We ran PBEsol on a 3-atom W cluster on Cu(100) (unreacted with the surface) (remark: the same calculation in r2SCAN+rVV10 missed its lab check) and found that its energy of the heaped or upright form less the flat-lying form is 1.71 eV.
We ran r2SCAN+rVV10 on a 6-atom Re cluster on bare α-Al2O3(0001) (unreacted with the surface) (remark: this method missed its lab check; the flat form isn't level) and found that its energy of the heaped or upright form less the flat-lying form is 0.55 eV.
We ran PBEsol on Ir_3 cluster on the clean RuAl(110) surface (non-reacted adsorption configuration) (remark: the same calculation in r2SCAN+rVV10 missed its lab check) and found that its energy of the heaped or upright form less the flat-lying form is 1.71 eV.
When a 5-atom Cu cluster on bare wurtzite ZnO(10-10) (unreacted with the surface) is calculated with r2SCAN+rVV10 (remark: this method missed its lab check), the energy of the heaped or upright form less the flat-lying form is 0.42 eV.